DFT results

formula	system	functional	remark	average bond distance in metal layer 1 counting inward from the surface (mean of top and bottom) [angstrom]	average bond distance in metal layer 2 counting inward from the surface (mean of top and bottom) [angstrom]	average bond distance in metal layer 3 counting inward from the surface (mean of top and bottom) [angstrom]
free-standing (001) slab of antipolar orthorhombic (Pbca) HfO2 with 6 cation layers	10.0 × 5.2 × 5.0 Å cell setting, bare surfaces, lateral lattice parameters relaxed, areas from the unrelaxed slab	r²SCAN+rVV10	not checked against measurements	2.076	2.130	2.132